* Ta3Nb4N7 (space group C2/m), at 1.5 GPa: GGA-PBEsol density of states within about 0.4 eV of the Fermi level 0.386 states/eV per atom
* ordered Hf0.5Zr0.5Si2N3 (space group P3m1): RPBE density of states within about 0.4 eV of the Fermi level 0.096 states/eV per atom
* MnNiS2 (space group Fd-3m): rVV10 (remark: doubtful) density of states within about 0.4 eV of the Fermi level 0.582 states/eV per atom, spin polarisation near the Fermi level 4.80 %, largest spin moment on one atom 3.413 μB
* Sr3Ti2RuO9 (space group P4/mmm): r²SCAN+rVV10 density of states within about 0.4 eV of the Fermi level 0.104 states/eV per atom, spin polarisation near the Fermi level -52.70 %, largest spin moment on one atom 1.446 μB
* ordered Zr0.5Ti0.5Te2 (space group Cmc21): vdW-DF-C09 density of states within about 0.4 eV of the Fermi level 0.625 states/eV per atom
* SbB2N3 (space group Cmc21): GGA-PBE density of states within about 0.4 eV of the Fermi level 0.179 states/eV per atom
* Ag5InBiO6 (space group P312): LAK density of states within about 0.4 eV of the Fermi level 0.154 states/eV per atom
* PbGe7 (space group Pmm2): GFN1-xTB (tight binding) density of states within about 0.4 eV of the Fermi level 0.137 states/eV per atom, shear modulus (Hill average) 22.64 GPa, Young's modulus (Hill average) 60.56 GPa
* ZrWMo2Se2Te6 (space group Pm), at 8 GPa: GGA-PBE density of states within about 0.4 eV of the Fermi level 0.423 states/eV per atom
* ordered Cd0.5Zn0.5V2O4 (space group F-43m): GGA-PBE density of states within about 0.4 eV of the Fermi level 0.394 states/eV per atom, spin polarisation near the Fermi level -16.49 %, largest spin moment on one atom 1.052 μB
* GaSbP2 (space group Ima2), at the lattice parameters of GaAlP2: GGA-PBEsol density of states within about 0.4 eV of the Fermi level 0.368 states/eV per atom
* FeYAsS (space group P4/nmm), AFM, alternating (110) planes: PW91 density of states within about 0.4 eV of the Fermi level 0.490 states/eV per atom, largest spin moment on one atom 2.148 μB